tetragonal SrFe2P2 in No. 139 by r²SCAN → D(E_F) 0.14 per eV per atom
monoclinic Y3Zn3Al in No. 12 by r²SCAN → D(E_F) 0.84 per eV per atom
orthorhombic Ba2Ag3Ge in No. 25 by r²SCAN → D(E_F) 0.69 per eV per atom
tetragonal La2Ir3AuSn4 in No. 115 by r²SCAN → D(E_F) 0.55 per eV per atom
CrCo4Ga3 in P4/mmm by r²SCAN → D(E_F) 0.43 per eV per atom
orthorhombic Ca4In3Si in No. 25 by r²SCAN → D(E_F) 0.49 per eV per atom
Au2MnIn in Fm-3m by r²SCAN → D(E_F) 0.36 per eV per atom
Ca2ZnGa in P4/mmm by r²SCAN → D(E_F) 0.44 per eV per atom
tetragonal CaCo2P2 in No. 139 by r²SCAN → D(E_F) 0.44 per eV per atom
LaPdSi3 in P2/m by r²SCAN → D(E_F) 0.26 per eV per atom
spinel Yb2FeS4 by r²SCAN → D(E_F) 1.01 per eV per atom
NaCrPu2N4 in Cmcm by r²SCAN → D(E_F) 0.39 per eV per atom
orthorhombic La5GaBi2 in No. 55 by r²SCAN+rVV10 → D(E_F) 0.83 per eV per atom
orthorhombic ScTi2Al3 in No. 74 by r²SCAN → D(E_F) 0.58 per eV per atom
Eu3OsO7 in Cmcm by r²SCAN → D(E_F) 0.67 per eV per atom
MnFe2Ga3 in Cmmm by r²SCAN → D(E_F) 0.43 per eV per atom
tetragonal LaZrTi in No. 129 by r²SCAN → D(E_F) 1.10 per eV per atom
TaNbO4 in P2/c by r²SCAN → D(E_F) 0.12 per eV per atom
monoclinic Sc3Au2Al4 in No. 12 by r²SCAN → D(E_F) 0.56 per eV per atom
Cu2ZnO4 in R3m by r²SCAN → D(E_F) 0.43 per eV per atom
tetragonal LaFeRhGe2 in No. 119 by r²SCAN → D(E_F) 0.44 per eV per atom
tetragonal BaZnGaAl2 in No. 107 by r²SCAN → D(E_F) 0.37 per eV per atom
monoclinic Sr3Ag2Sn7 in No. 10 by r²SCAN → D(E_F) 0.33 per eV per atom
orthorhombic Mg6GaBi3 in No. 55 by r²SCAN+rVV10 → D(E_F) 0.17 per eV per atom
Sc5Pt4Ge6 in Immm by r²SCAN → D(E_F) 0.27 per eV per atom
PrCuIn in P-62m by r²SCAN → D(E_F) 0.61 per eV per atom
monoclinic La4Ir2Cu in No. 12 by r²SCAN → D(E_F) 0.76 per eV per atom
rhombohedral BaSr2Ag9 in No. 166 by r²SCAN → D(E_F) 0.45 per eV per atom
tetragonal TaMo5 in No. 123 by r²SCAN → D(E_F) 0.50 per eV per atom
cubic U4RhGa12 in No. 229 by r²SCAN → D(E_F) 0.28 per eV per atom
tetragonal WPt9In2 in No. 123 by r²SCAN → D(E_F) 0.40 per eV per atom
Ni15Al4Ge in P4/mmm by r²SCAN → D(E_F) 0.57 per eV per atom